Simulation summary

We ran r²SCAN on a vacancy–magnesium defect pair (V_O–Mg_Ti) in rutile TiO2 (space group P42/mnm, no. 136) (charge 0) (remark: such values missed their lab check, which had only other elements) and found that its initial-state chemical shift of the titanium 2p binding energy for one atom 2.6 Å from the centre of the defect, referenced to the perfect lattice is -0.43 eV, its initial-state chemical shift of the titanium 2p binding energy for one atom 3.1 Å from the centre of the defect, referenced to the perfect lattice is -0.47 eV and its initial-state chemical shift of the titanium 2p binding energy for one atom 3.7 Å from the centre of the defect, referenced to the perfect lattice is -0.21 eV.